{"formula": "hydrogen-terminated Si(001)-2×1 surface", "case": "reaction PH3(g) + H* → PH2* + H2(g) (exchange with a surface group; the two bonds swap partners) at a surface Si atom, 2.36 nm² simulation cell", "xc": "r²SCAN+rVV10", "zero-point energy correction to the activation energy from the adsorbed state [eV]": -0.10, "zero-point energy correction to the transition-state energy relative to the separated reactants [eV]": -0.05, "ΔZPE_ads before reaction [eV]": 0.05, "ZPE correction to the reaction energy, separated reactants → separated products [eV]": -0.10}
{"formula": "low-cristobalite SiO2(101) with 4.9 single silanol groups per square nanometre", "case": "reaction Ru(chd)(CO)3 → Ru(chd)(CO)2* + CO (neutral ligand's displacement; chd = 1,3-cyclohexadiene), 1.63 nm² simulation cell", "xc": "r²SCAN+rVV10", "zero-point energy correction to the activation energy from the adsorbed state [eV]": -0.06, "zero-point energy correction to the transition-state energy relative to the separated reactants [eV]": -0.06, "ΔZPE_ads before reaction [eV]": 0.00, "ZPE correction to the reaction energy, separated reactants → separated products [eV]": -0.08}